r2SCAN gives Sr$_{2}$Zn$_{7}$Ga intermetallic (P$\bar{4}$m2, #115) a density of states at the Fermi level of 0.44 per eV per atom.
r2SCAN predicts that Hf3Ni (Pm-3n) has a density of states at the Fermi level of 1.25 per eV per atom.
r2SCAN predicts that Mg$_{2}$Al$_{17}$ intermetallic (R$\bar{3}$m, #166) has a density of states at the Fermi level of 0.39 per eV per atom.
r2SCAN gives Sr2Ca5Mg (I4/mmm) a density of states at the Fermi level of 1.28 per eV per atom.
r2SCAN gives Hf$_{8}$Pd$_{3}$In intermetallic (P4/mmm, #123) a density of states at the Fermi level of 0.66 per eV per atom.
r2SCAN gives Sc4CoPt3 (I4/mmm) a density of states at the Fermi level of 0.50 per eV per atom.
r2SCAN predicts that actinium osmium oxide (Ac$_{3}$Os$_{2}$O$_{10}$) (C2/m, #12) has a density of states at the Fermi level of 0.28 per eV per atom.
r2SCAN predicts that rubidium copper fluoride (Rb$_{3}$CuF$_{7}$) (P4/mbm, #127) has a density of states at the Fermi level of 0.59 per eV per atom.
r2SCAN predicts that Ba2Cr2OSe2F2 (I4/mmm) has a density of states at the Fermi level of 0.081 per eV per atom.
r2SCAN predicts that tantalum aluminum boride (Ta$_{4}$AlB$_{10}$) (P6/mmm, #191) has a density of states at the Fermi level of 0.22 per eV per atom.
r2SCAN+rVV10 predicts that SrAg2TeSe4 (Imma) has a density of states at the Fermi level of 0.21 per eV per atom.
r2SCAN predicts that Y$_{2}$Pd$_{2}$Cu$_{3}$ intermetallic (C2/m, #12) has a density of states at the Fermi level of 0.49 per eV per atom.